Crystal & System & Method & Remark & Change in the ideal tensile strength from the clean boundary's [%] \\
\hline
Σ = 5 (210) symmetric tilt boundary about [001] in fcc copper decorated with substitutional scandium & GB area per Sc atom 0.14 nm², pulled perpendicular to the GB at 0 K with Poisson contraction suppressed, GBs spaced 12 Å apart in a 30-site bicrystal of minimum transverse size 3.6 Å & r²SCAN & not checked against measurements; the boundary with Sc gave way in part first, so it may depend much on the loading steps & -32.0 \\